First-principles data

compound; system; method; lowest ω_opt(Γ) (< 0 if imaginary) [1/cm]
AlB2-type scandium diboride; (10-10) in-plane biaxial strain of -1.6%; CHGNet 0.3.0 (machine-learned potential); 299.0